Simulation summary

Si-site In in NiCoSi4 in P4/mmm, tetragonal (under -1% of biaxial strain in the (001) plane, 1 in 16) was studied in optB88-vdW (remark: doubtful: it includes the strain energy of another functional's geometry), where its substitution energy equals 1.9 eV.
Neutral F in an interstitial position in hexagonal La2O3 (30-atom cell) was studied in r2SCAN, where its net spin moment of the cell equals 0.998 μB and its largest spin moment on one atom equals 0.105 μB.
The (100) facet of anti-rutile Ti2N (9.9 Å film) was studied in r2SCAN, where its work function equals 3.4 eV.
Within PBEsol, a neutral Sb vacancy in Ga2InSbAs2 in P3m1, trigonal (24-atom cell) is found to have a mean outward shift of the defect site's first shell of neighbours of -0.192 Å and a largest shift of a host atom of 0.373 Å.